| crystal | space group | case | method | remark | result |
|---|---|---|---|---|---|
| wurtzite Al0.75Sc0.25N with Ca on 2.08% of the cation sites and O on 2.08% of the anion sites | - | stress-free, one quasi-random Al35Sc12CaN47O cell, single domain | r2SCAN+rVV10 | - | clamped-ion piezoelectric constant e33 -0.48 C/m²; internal-strain part of the piezoelectric constant e33 2.78 C/m²; clamped-ion elastic constant C33 380 GPa |
| molybdenum | Im3̄m, No. 229 | Ni impurity | RPBE on r2SCAN geometries | the same calculation in r2SCAN missed its lab check on differences between solutes | equilibrium activation energy of diffusion by vacancies, from its most stable site 3.60 eV |
| gaseous LaCl2I | - | name: dichloroiodolanthanum | binary-encounter-Bethe (BEB) theory on Hartree-Fock orbitals with an ωB97M-V threshold | not checked against measurements; Hartree-Fock's electronic state may differ from DFT's | peak total electron-impact ionization cross section 16.3 Å²; electron energy at the peak of the ionization cross section 62 eV |
| a shorted capacitor of polar (Pca21) Hf0.5Zr0.5O2 (001) between W(110) electrodes | - | 8 cation planes thick, ordered alloy, bcc W strained to fit the film, abrupt single-domain model, polarization counted from cubic fluorite, with Nb in place of all the outermost cations and 1/2 O added for each outermost cation at its top interface, at the top electrode | PBEsol on r2SCAN+rVV10 geometries | the same calculation in r2SCAN+rVV10 missed its lab check; includes any change in the interface's bonding | change in the electron barrier on polarization switching (pointing away from the electrode minus toward it) 0.19 eV |
| gaseous CCl2I | - | name: dichloroiodomethyl radical | ωB97X-D3(BJ) | - | C-Cl distance (center to ligand) 1.697 Å; C-I distance 2.051 Å; Cl-C-Cl angle 117 degrees; Cl-C-I angle 119 degrees |
| W solute at the Ir Σ5(310)[001] STGB (fcc) | - | dopant on Ir site, 1.07 dopant atoms/nm² | PBEsol + Landauer transport | the same calculation in r2SCAN missed its lab check on pure metals' clean boundaries; may not be converged | specific resistance added to the clean boundary's 0.044 fΩ m²; specific resistance 0.828 fΩ m²; mean electron reflection probability 63.0 %; Landauer conductance per area 0.7613 ×10¹⁵ S/m² |
| MgCl₂(101̄4) | - | reaction Mg* + 2 Cl* + THF(g) → Mg vacancy + MgCl2(THF)(g) at a top Mg atom (originally bonded to 5 Cl), 1.56 nm² slab cell | RPBE//r2SCAN+rVV10 | not checked against measurements | overall reaction energy per atom removed 1.03 eV |
| dissociation of adsorbed CCCCC into adsorbed CCC and C2 on the Al-terminated RuAl(100) surface | - | - | harmonic transition-state theory on optB88-vdW//rev-vdW-DF2 | the same calculation in rev-vdW-DF2 missed its lab check on barriers | log10 of the forward rate constant in s⁻¹ (200 °C) -3.7; log10 of the forward rate constant in s⁻¹ (300 °C) -0.8; log10 of the forward rate constant in s⁻¹ (400 °C) 1.2; log10 of the backward rate constant in s⁻¹ (300 °C, per site at unit coverages) 6.8 |
| interstitial H in amorphous In-Ga-Zn oxide (In:Ga:Zn = 4:1:1) | - | - | HSE06 (relaxed in HSE06) | a learned potential made the glass; not checked against measurements; the RPA puts such levels lower in energy | standard deviation over samples of the transition level (+1/-1, between each charge's most stable site, counting only the hydride at -1) 0.17 eV |
| bare W(110) versus amorphous Si₃N₄ with surface densities of 4.3 nm⁻² NH₂ and 4.3 nm⁻² NH | - | initial uptake of HfCl4 after the inhibitor diethyl disulfide (100 Pa; a layer with a one-molecule gap in each cell wherever it stays), at 10 Pa precursor | transition-state theory on optB88-vdW//r2SCAN+rVV10 (no better than guessing on published processes) | r2SCAN+rVV10 missed its lab check on sticking probabilities; first steps on ideal surfaces, not a film's selectivity; one patch of a glass that a learned potential made; the slab has a lower form; this approach missed its lab check on selectivity; uptake on Si3N4 may be too high; uptake on W(110) is rough | log10 of the uptake rate on W(110) over that on Si3N4 (150 °C) 0.0; log10 of the uptake rate on W(110) over that on Si3N4 (250 °C) -0.1; log10 of the uptake rate on W(110) over that on Si3N4 (350 °C) -0.7 |
| otherwise H-covered Si(001)-2×1 with rebonded SB steps | - | reaction BCl3(g) → BCl2* + Cl* (dissociative adsorption) at two neighbouring rebonded atoms at a step's foot (bare Si and bare Si), 4.73 nm² cell | HSE06-D3(BJ)//r2SCAN+rVV10 | not checked against measurements | reaction energy (from the separated reactants to the product) -2.76 eV |
| BCl₃ on the fluorinated (111) surface of bixbyite In₂O₃ carrying 3.4 bridging F atoms per nm² | - | intact molecule, surface coverage 0.56 nm^-2 | HSE06-D3//r2SCAN+rVV10 | not checked against measurements | adsorption energy (negative if bound) -2.34 eV |